Simulation summary

r2SCAN gives HfMoP (P-62m) a one-dimensional r.m.s. amplitude of vibration of hafnium atoms at 298 K of 0.057 Å, a one-dimensional r.m.s. amplitude of vibration of molybdenum atoms at 298 K of 0.050 Å and a one-dimensional r.m.s. amplitude of vibration of phosphorus atoms at 298 K of 0.059 Å.

r²SCAN+rVV10 predicts that tetragonal KMgSb (P4/nmm) has a one-dimensional r.m.s. amplitude of vibration of potassium atoms at 298 K of 0.145 Å, a one-dimensional r.m.s. amplitude of vibration of magnesium atoms at 298 K of 0.115 Å and a one-dimensional r.m.s. amplitude of vibration of antimony atoms at 298 K of 0.107 Å.

r2SCAN gives monoclinic BaO$_{10}$Si$_3$Y$_2$ (P2$_1$/m) a one-dimensional r.m.s. amplitude of vibration of barium atoms at 298 K of 0.093 Å, a one-dimensional r.m.s. amplitude of vibration of yttrium atoms at 298 K of 0.074 Å, a one-dimensional r.m.s. amplitude of vibration of silicon atoms at 298 K of 0.070 Å and a one-dimensional r.m.s. amplitude of vibration of oxygen atoms at 298 K of 0.095 Å.

r²SCAN+rVV10 predicts that BaGa2Te2S2 (Cccm) has a one-dimensional r.m.s. amplitude of vibration of barium atoms at 298 K of 0.138 Å, a one-dimensional r.m.s. amplitude of vibration of gallium atoms at 298 K of 0.118 Å, a one-dimensional r.m.s. amplitude of vibration of tellurium atoms at 298 K of 0.122 Å and a one-dimensional r.m.s. amplitude of vibration of sulfur atoms at 298 K of 0.122 Å.